DFT results

clean (100) surface of silicon with p(2×2) ordering of buckled dimers, S atom (bonded to O and 2 Cl) of intact adsorbed SOCl2, coverage 0.85 × 10¹⁴ cm⁻²
functional: PBEsol ΔSCF on r²SCAN+rVV10 geometries
remark: its lab check passed, but had no case like this; at best metastable, as a reacted form is lower; a bond of the surface opens; less sure, as electrons probably drifted into a level that the hole pulls down
core-level S 2p3/2 binding energy (from the vacuum level of the adsorbate-free surface, calibrated to one measured line): 168.32 eV

gas-phase dissociation GeCl3(OPh)⁻ → GeCl2(OPh) + Cl⁻
functional: ωB97M-V//ωB97X-D3(BJ)
remark: not checked against measurements
dissociation energy at 0 K: 2.08 eV

tetragonal YAu$_2$Si$_2$ [I4/mmm]
functional: RPBE + Boltzmann transport
remark: the same calculation in r2SCAN missed its lab check
phonon-limited resistivity at 295 K (along a): 19.8 μΩ cm
phonon-limited resistivity at 295 K (along c): 17.7 μΩ cm
phonon-limited resistivity at 295 K (averaged over directions): 19.0 μΩ cm

O$_3$ on H-terminated diamond(100)-(2×1), one H per dimer atom, undissociated, 0.99 molecules/nm²
functional: HSE06-D3//r²SCAN+rVV10
remark: not checked against measurements; the gap nearly closes, so it's sensitive to the cell and method
adsorption energy (negative if bound): -0.14 eV

a single Ni adatom on a free monolayer of MoS2, with one top S in 16 missing, unreacted with the surface
functional: PBEsol
remark: the same calculation in r2SCAN+rVV10 missed its lab check
binding energy against the free atom (positive if bound): 4.87 eV

low-density amorphous InGaZnO$_4$ (5.24 g/cm³), O atom (bonded to 1 In and 2 Ga; 3.00 Å from the defect) at an O vacancy (charge 0; the missing O was bonded to 2 Ga and 1 Zn; nearest metals Ga at 1.6 Å, Ga at 1.7 Å, Zn at 2.6 Å, Ga at 3.3 Å and Zn at 3.5 Å)
functional: r2SCAN
remark: not checked against measurements; a learned potential made the glass; with the core hole its sign may differ
initial-state O 1s binding-energy shift (relative to its element's mean in the defect-free film): 0.30 eV
initial-state O 1s binding-energy shift (relative to the same atom without the defect): 0.06 eV

the gas-phase ion-pair formation e⁻ + SiClBrI → SiClBr⁺ + I⁻ + e⁻
functional: r²SCAN-D4//ωB97X-D3(BJ)
remark: not checked against measurements
thermochemical threshold energy at 0 K: 7.86 eV

S at the coincidence interface of Cu(111) with C-terminated 3C-SiC(-1-1-1), one solute atom per 0.72 nm², matched at 13:9 surface cells, rotated by 13.9°, SiC strained by -1.4% and -1.4%
functional: RPBE
remark: the same calculation in r2SCAN missed its lab check; an idealized interface, with no sites tried inside the SiC
Rice-Wang change in the work of separation per solute atom (negative if embrittling) (solute on the Cu fracture surface): -1.03 eV